Calculations on Rb2SrPu2O7 in I4/mmm with r2SCAN shifted to the HSE06 gap yield a RI (long-wavelength limit) of 2.04, an optical dielectric constant of 4.15, a RI at 589 nm of 2.13, a Δn(λ → ∞) of 0.070, a double refraction for 589 nm light of 0.059 and a photon energy hν at the 1 per micron onset of direct absorption of 2.56 eV.
Calculations on NaGaP (sodium gallium phosphide) in C2/m, no. 12 with r2SCAN shifted to the HSE06 gap yield a RI (long-wavelength limit) of 2.96, an optical dielectric constant of 8.74, a RI at 589 nm of 3.44, a Δn(λ → ∞) of 0.382, a double refraction for 589 nm light of 0.597 and a photon energy hν at the 1 per micron onset of direct absorption of 1.42 eV.
Calculations on barium yttrium oxide in Cmcm, no. 63 with r2SCAN shifted to the HSE06 gap yield a RI (long-wavelength limit) of 1.94, an optical dielectric constant of 3.76, a RI at 589 nm of 1.97, a Δn(λ → ∞) of 0.045, a double refraction for 589 nm light of 0.050 and an Abbe number of 41.
Calculations on Cs2NaSbF6 in R-3m with r2SCAN shifted to the HSE06 gap yield a RI (long-wavelength limit) of 1.60, an optical dielectric constant of 2.56, a RI at 589 nm of 1.63, a Δn(λ → ∞) of 0.005, a double refraction for 589 nm light of 0.002 and an Abbe number of 34.
Calculations on MgGa2I8 in C2/m with r2SCAN shifted to the HSE06 gap with spin–orbit coupling yield a RI (long-wavelength limit) of 2.08, an optical dielectric constant of 4.34, a RI at 589 nm of 2.18, a Δn(λ → ∞) of 0.100, a double refraction for 589 nm light of 0.124 and a photon energy hν at the 1 per micron onset of direct absorption of 2.72 eV.
With r2SCAN shifted to the HSE06 gap with spin–orbit coupling, we obtain for FrRa2Zn2F9 (francium radium zinc fluoride) in R3m, no. 160 a RI (long-wavelength limit) of 1.59, an optical dielectric constant of 2.54, a RI at 589 nm of 1.60, a Δn(λ → ∞) of 0.005, a double refraction for 589 nm light of 0.005 and an Abbe number of 86.
Calculations on Cs3Eu2Cl9 in P-3m1 with r2SCAN+rVV10 shifted to the HSE06 gap yield a RI (long-wavelength limit) of 1.74, an optical dielectric constant of 3.02, a RI at 589 nm of 1.84, a Δn(λ → ∞) of 0.002, a double refraction for 589 nm light of 0.004 and a photon energy hν at the 1 per micron onset of direct absorption of 2.32 eV.
With r2SCAN+rVV10 shifted to the HSE06 gap, we obtain for ordered In0.2Ga0.8I in Immm, no. 71 a RI (long-wavelength limit) of 2.85, an optical dielectric constant of 8.14, a RI at 589 nm of 3.36, a Δn(λ → ∞) of 0.022, a double refraction for 589 nm light of 0.038 and a photon energy hν at the 1 per micron onset of direct absorption of 1.73 eV.
Calculations on lithium astatide in P63mc, no. 186 with r2SCAN+rVV10 shifted to the HSE06 gap yield a RI (long-wavelength limit) of 1.92, an optical dielectric constant of 3.67, a RI at 589 nm of 1.98, a Δn(λ → ∞) of 0.008, a double refraction for 589 nm light of 0.009 and an Abbe number of 21.
Calculations on Zn2NF in Pna21 with r2SCAN shifted to the HSE06 gap yield a RI (long-wavelength limit) of 1.80, an optical dielectric constant of 3.24, a RI at 589 nm of 1.85, a Δn(λ → ∞) of 0.033, a double refraction for 589 nm light of 0.030 and an Abbe number of 21.
Calculations on CsVO6S in Pbcm, no. 57 with r2SCAN shifted to the HSE06 gap yield a RI (long-wavelength limit) of 1.80, an optical dielectric constant of 3.23, a RI at 589 nm of 1.85, a Δn(λ → ∞) of 0.131, a double refraction for 589 nm light of 0.162 and an Abbe number of 20.
Calculations on Sr3BiN (strontium bismuth nitride) in Pm-3m, no. 221 with r2SCAN+rVV10 shifted to the HSE06 gap yield a RI (long-wavelength limit) of 2.93, an optical dielectric constant of 8.60, a RI at 589 nm of 3.57, a photon energy hν at the 1 per micron onset of direct absorption of 0.97 eV, a theoretical absorption edge offset above Eg of 0.05 eV and a photon energy hν at the 10 per micron onset of direct absorption of 2.06 eV.